Computed values

Sm2Ru3Ge5 (Ibam)
functional: r²SCAN
optical reflectivity R at 450 nm: 42 %
optical reflectivity R at 550 nm: 45 %
optical reflectivity R at 633 nm: 44 %
optical reflectivity R at 650 nm: 44 %

Ag4AuZn3 (Pmm2)
functional: r²SCAN
optical reflectivity R at 450 nm: 58 %
optical reflectivity R at 550 nm: 79 %
optical reflectivity R at 633 nm: 84 %
optical reflectivity R at 650 nm: 84 %

La8AuSn2 (C2/m)
functional: r²SCAN
optical reflectivity R at 450 nm: 54 %
optical reflectivity R at 550 nm: 56 %
optical reflectivity R at 633 nm: 59 %
optical reflectivity R at 650 nm: 59 %

La4GeSb2Te (P2/m)
functional: r²SCAN+rVV10
optical reflectivity R at 450 nm: 34 %
optical reflectivity R at 550 nm: 34 %
optical reflectivity R at 633 nm: 34 %
optical reflectivity R at 650 nm: 34 %